- amorphous Ga-Zn-O with Ga:Zn = 1:1, Ga atom (with a share of the trapped electrons; neighbours O at 1.86, 1.91 and 1.91 Å; nearest metal Zn at 2.57 Å; 1.55 Å from the defect) at an O vacancy (charge 0; the missing O was bonded to 1 Ga and 2 Zn; nearest metals Ga at 1.5 Å, Zn at 1.6 Å, Zn at 1.7 Å, Zn at 3.5 Å and Zn at 3.6 Å): r2SCAN meta-GGA (remark: a learned potential made the glass) increase in s-electron count within the atomic sphere relative to the same atom without the defect 0.08
- amorphous Ga-Zn-O with Ga:Zn = 2:1, Ga atom (with a share of the trapped electrons; neighbours O at 1.87, 1.97 and 1.98 Å; nearest metal Zn at 2.60 Å; 1.54 Å from the defect) at an O vacancy with one H 2.0 Å away (charge -1; as H on metal; the missing O was bonded to 2 Ga and 2 Zn; the metals nearest to the vacant site are Ga at 1.5 Å, Zn at 1.6 Å, Ga at 2.0 Å, Zn at 2.7 Å and Zn at 2.8 Å): r2SCAN meta-GGA (remark: a learned potential made the glass; metals trap two of the electrons) increase in s-electron count within the atomic sphere relative to the same atom without the defect 0.16
- amorphous indium gallium zinc oxide with an atomic ratio of In:Ga:Zn = 4:1:1, In atom (with a share of the trapped electrons; neighbours O at 2.12 and 2.16 Å; H at 1.82 Å; nearest metal In at 2.86 Å; 1.44 Å from the defect) at an O vacancy holding one H (charge -1; as H on metal; the missing O was bonded to 3 In; nearest metals In at 1.4 Å, In at 2.2 Å, In at 2.6 Å, In at 3.6 Å and Ga at 3.8 Å): r2SCAN meta-GGA (remark: a learned potential made the glass; metals trap two of the electrons, and in HSE06 such forms are almost never as stable as charge +1; includes a lasting rearrangement of the glass) increase in s-electron count within the atomic sphere relative to the same atom without the defect 0.22
- amorphous In-Zn-O with In:Zn = 2:1, In atom (with a share of the trapped electrons; neighbours O at 2.09, 2.20, 2.20 and 2.46 Å; nearest metal In at 3.13 Å; 1.71 Å from the defect) at an O vacancy (charge 0; the missing O was bonded to 3 In and 1 Zn; nearest metals In at 1.7 Å, In at 2.2 Å, Zn at 2.3 Å, In at 2.7 Å and Zn at 3.4 Å): r2SCAN meta-GGA (remark: a learned potential made the glass; it may ionize in a larger cell) increase in s-electron count within the atomic sphere relative to the same atom without the defect 0.14
- amorphous InGaZnO4 (cooled at 3 K/ps), Zn atom (with a share of the trapped electrons; neighbours O at 1.98, 2.01 and 2.08 Å; nearest metal Ga at 2.50 Å; 1.42 Å from the defect) at an O vacancy with one H 2.4 Å away (charge -1; as H on metal; the missing O was bonded to 2 Ga and 1 Zn; the metals nearest to the vacant site are Zn at 1.4 Å, Ga at 1.4 Å, Ga at 2.0 Å, Zn at 3.4 Å and Zn at 3.7 Å): r2SCAN meta-GGA (remark: a learned potential made the glass; it may ionize in a larger cell; metals trap two of the electrons, and in HSE06 such forms are almost never as stable as charge +1) increase in s-electron count within the atomic sphere relative to the same atom without the defect 0.05
- amorphous In-Zn oxide (In:Zn = 5:1), In atom (with a share of the trapped electrons; neighbours O at 2.14, 2.25, 2.26 and 2.27 Å; nearest metal In at 3.03 Å; 3.35 Å from the defect) at interstitial H (charge -1; as a hydroxyl; nearest metals Zn at 2.5 Å, In at 2.6 Å, In at 2.6 Å, In at 2.7 Å and In at 3.1 Å): r2SCAN meta-GGA (remark: a learned potential made the glass; it may ionize in a larger cell; metals trap two of the electrons, and in HSE06 such forms are almost never as stable as charge +1; includes a lasting rearrangement of the glass) increase in s-electron count within the atomic sphere relative to the same atom without the defect 0.12
- amorphous Ga-Zn-O with Ga:Zn = 1:5, Zn atom (with a share of the trapped electrons; neighbours O at 1.95, 1.99 and 2.04 Å; nearest metal Zn at 2.41 Å; 1.83 Å from the defect) at an O vacancy holding one H (charge -1; as H on metal; the missing O was bonded to 4 Zn; nearest metals Zn at 1.6 Å, Zn at 1.8 Å, Zn at 1.8 Å, Zn at 2.5 Å and Zn at 3.4 Å): r2SCAN meta-GGA (remark: a learned potential made the glass; metals trap two of the electrons, and in HSE06 such forms are almost never as stable as charge +1) increase in s-electron count within the atomic sphere relative to the same atom without the defect 0.07
- amorphous indium gallium zinc oxide with an atomic ratio of In:Ga:Zn = 10:1:1, In atom (with a share of the trapped electrons; neighbours O at 2.17, 2.30, 2.33 and 2.58 Å; nearest metal In at 3.02 Å; 1.56 Å from the defect) at an O vacancy holding one H (charge -1; as H on metal; the missing O was bonded to 2 In and 1 Ga; nearest metals In at 1.6 Å, In at 2.1 Å, Ga at 2.4 Å, Zn at 3.6 Å and In at 3.9 Å): r2SCAN meta-GGA (remark: a learned potential made the glass; it may ionize in a larger cell; metals trap two of the electrons, and in HSE06 such forms are almost never as stable as charge +1) increase in s-electron count within the atomic sphere relative to the same atom without the defect 0.22